DFT results

crystal & symmetry & system & theory & result \\
\hline
β-Sr2SiO4 & P21/c & - & HSE06 & calculated band gap 6.31 eV \\
La-Cu compound LaCu$_3$ & Cmcm & - & r2SCAN & density 7.78 g/cm³; cohesive energy 4.04 eV/atom; states at Fermi level 0.473 per eV per atom \\
Cd$_3$ZnS$_4$ (cadmium zinc sulfide) & P$\bar{4}$3m & - & r2SCANh & net moment 0.00 μB per atom \\
Co14Pd & P42/mnm & (110) surface & r2SCAN & surface energy 2.11 J/m² \\
Li$_2$BaTe$_2$ (lithium barium telluride) & P$\bar{3}$m1 & - & r2SCAN & calculated band gap 2.55 eV \\
Zn$_{16}$Si$_{16}$Sb$_{31}$As & C2 & - & HSEsol & volume 26.6 Å³ per atom \\
CdAlSbTe & R3m & - & r2SCAN+rVV10 & density 4.96 g/cm³; cohesive energy 2.77 eV/atom; states at Fermi level 0.141 per eV per atom \\
CuNbO$_3$ (copper niobium oxide) & C2 & - & r2SCAN & shear modulus 25 GPa; Young's modulus 69 GPa \\
wurtzite-derived MgGeN$_2$ & - & - & r2SCANh & volume 11.6 Å³ per atom \\
NaCa$_8$SmTi$_{10}$Si$_{10}$O$_{50}$ & P1 & - & r2SCAN+U & shear modulus 71 GPa; Young's modulus 181 GPa \\
Y3Ir2Si3 & Cmcm & - & r2SCAN & net moment 0.00 μB per atom \\
Sc4Pd2In5 & Pbam & - & r2SCAN & shear modulus 33 GPa; Young's modulus 87 GPa \\